Task: estimate the DFT-PBEsol result for a V_{N}^{0} center in molybdenum mononitride (MoN) (space group P63/mmc, No. 194) (32-atom supercell at -0.8% (0001) epitaxial strain).
Answer: mean outward displacement of first-shell atoms from the defect site -0.004 Å and maximum host-atom displacement 0.049 Å

Experiment gives bulk AlN (P63mc) a band gap of 6.28 eV.
Q: What does HSE03 give for the wurtzite aluminum nitride(11-20) surface (7.8 Å thick layer)?
A: The calculated Eg (direct) is 3.671 eV.